* LiScC [F-43m]: PET-OMat-S (machine-learned potential) vL (polycrystal) 8.369 km/s, transverse elastic wave velocity in the polycrystal 4.693 km/s, θD from the mean sound velocity 669.4 K
* Bi2O2Te [I4/mmm]: hybrid DFT (HSE06) calculated Eg 0.3 eV
* ReSeTe [Pm]: optB88-vdW calculated Eg 0.0 eV
* In4Ga2P3As3 [P3m1]: rSCAN average electron effective mass 0.05 mₑ
* Cd2AgZn [Pm]: hybrid DFT (HSE06) (remark: doubtful) mean magnitude of the group velocity on the Fermi surface 11.13 10⁵ m/s
* Mg2Si2P3Sb [C2]: PET-OMat-S (machine-learned potential) frequency of the lowest Γ-point optical mode (negative values denote imaginary frequencies) 85.86 cm-1
* PdAuAgIn [Pmmm], on the lattice of PdAuCuIn: DFT (PBEsol) room-temperature resistivity 6 uOhm cm
* ZnCdAlGa3O8 [P-1]: DFT (PBEsol) average volume per atom 11 Å³/atom
* NaLaIn2Br6 [R3]: LAK (remark: doubtful) average electron effective mass 5.09 mₑ
* TaPtAl [F-43m]: DFT-LDA Voigt-Reuss-Hill Poisson ratio ν_VRH 0.309, vL (polycrystal) 4.972 km/s, transverse elastic wave velocity in the polycrystal 2.615 km/s, θD from the mean sound velocity 334.0 K
* MgScNO [P4/mmm], at 7.5 GPa: DFT (r2SCAN) unit-cell parameter a 3.077 angstrom, unit-cell parameter c 4.318 angstrom, crystal density 4.032 g cm⁻³, average distance from each atom to its closest neighbor 2.159 angstrom, minimum first-shell coordination distance d_min of Mg 2.159 angstrom, d_max from Mg to its first coordination shell 2.176 angstrom
* CaAl2C2 [P-3m1]: optB88-vdW (remark: doubtful: it includes the strain energy of another functional's geometry) formation energy per atom -0.4 eV/atom